Calculated properties

PdCs2Sb2 [Cmcm], (0 1 0)-oriented surface, slab thickness = 22.6 Å by DFT (LDA) (remark: doubtful: it includes the strain energy of another functional's geometry) => E_surf 0.2 J/m2
Mn4Co3Ni [I4/mmm], (100) surface, 6.0 Å film by MEAM (force field) => E_surf 1.7 J/m2
Al6CuCo5 [Cmmm], (0 1 0)-oriented surface, slab thickness = 18.2 Å by vdW-DF2 (remark: doubtful: it includes the strain energy of another functional's geometry) => E_surf 1.3 J/m2
CoRuLaB2 [I-4m2], (1 0 0)-oriented surface, slab thickness = 9.4 Å by HISS+SOC (remark: doubtful: it includes the strain energy of another functional's geometry) => E_surf 2.4 J/m2
Sc2InGa2N5 [C2/m], (100) surface, 10.4 Å film by PET-OMat-S (machine-learned potential) => E_surf 1.3 J/m2
Al3CuCo2 [P4/mmm], (1 1 0)-oriented surface, slab thickness = 6.0 Å by SOGGA (remark: doubtful: it includes the strain energy of another functional's geometry) => E_surf 2.2 J/m2
ZnAg4Sc5 [P4/mmm], (1 1 0)-oriented surface, slab thickness = 4.8 Å by r2SCAN+D3(BJ) (remark: doubtful: it includes the strain energy of another functional's geometry) => E_surf 1.5 J/m2
D019 trititanium aluminide, (10-11)-oriented surface, slab thickness = 6.7 Å by DFT-PBEsol => E_surf 2.3 J/m2
Ru2Y3Ge4 [C2/m], (0 1 0)-oriented surface, slab thickness = 6.4 Å by PET-MAD-S 1.6 (machine-learned potential) => E_surf 1.6 J/m2
Al2ZnNi2 [P-3m1], (0001)-oriented surface, slab thickness = 14.6 Å by DFT-PBEsol => E_surf 1.8 J/m2
SnSeTe [Pnma], (010) surface, 6.0 Å film by rev-vdW-DF2 (remark: doubtful: it includes the strain energy of another functional's geometry) => E_surf 0.4 J/m2
ZnRhSr [P4/nmm], (1 0 0)-oriented surface, slab thickness = 4.5 Å by DFT-HSE06 (remark: doubtful: it includes the strain energy of another functional's geometry) => E_surf 0.8 J/m2
double perovskite RuNiLa2O6, (0 1 0)-oriented surface, slab thickness = 8.5 Å by MACE-MPA-0 (machine-learned potential) => E_surf 1.1 J/m2
strontium titanate (SrTiO3) [P2_1/m], (1 0 0)-oriented surface, slab thickness = 21.5 Å by DFT-r2SCAN => E_surf 0.9 J/m2
CuPd2V [P4/mmm], (1 1 0)-oriented surface, slab thickness = 5.8 Å by DFT (LDA) (remark: doubtful: it includes the strain energy of another functional's geometry) => E_surf 2.5 J/m2
PdMgSrBa [R3m], (11-20)-oriented surface, slab thickness = 4.6 Å by MACE-MPA-0 (machine-learned potential) => E_surf 0.3 J/m2
ZnSc2Mg [P4mm], (1 1 0)-oriented surface, slab thickness = 8.9 Å by DFT-PBEsol => E_surf 1.1 J/m2
Cs2GeF2Cl4 [I4/mmm], (1 0 0)-oriented surface, slab thickness = 7.0 Å by DFT-HSE06 => E_surf 0.1 J/m2
Mo4W4Ta [I4/mmm], (1 0 0)-oriented surface, slab thickness = 18.9 Å by DFT-r2SCAN => E_surf 3.9 J/m2
zinc metagermanate (ZnGeO3) [Pnma], (0 0 1)-oriented surface, slab thickness = 7.5 Å by DFT-HSE06 => E_surf 1.2 J/m2
CsAgS3 [C2/c], (100) surface, 11.2 Å film by SCAN+rVV10 (remark: doubtful: it includes the strain energy of another functional's geometry) => E_surf 0.6 J/m2
BiLaO3 [R-3], (10-11)-oriented surface, slab thickness = 10.2 Å by MS0 (remark: doubtful: it includes the strain energy of another functional's geometry) => E_surf 0.7 J/m2
PbGeTeO6 [P312], (11-20)-oriented surface, slab thickness = 10.2 Å by DFT-r2SCAN => E_surf 1.0 J/m2
ZnAu5Sr [I-4m2], (1 0 0)-oriented surface, slab thickness = 10.7 Å by DFT-r2SCAN => E_surf 0.9 J/m2